According to PET-OMAD-S (machine-learned potential), SnGeN2 [Ima2, orthorhombic] has a volume per atom of 14 Å^3/atom.

According to DFT-PBE, PtZnSn2 [P-3m1, trigonal] has an elastic tensor component C13 of 44.47 GPa, an elastic tensor component C33 of 151.1 GPa, an elastic tensor component C44 of 28.39 GPa, a Poisson's ratio (Voigt–Reuss–Hill average) of 0.366, a polycrystalline P-wave velocity of 3.243 km s⁻¹ and a shear sound speed (polycrystalline) of 1.492 km s⁻¹.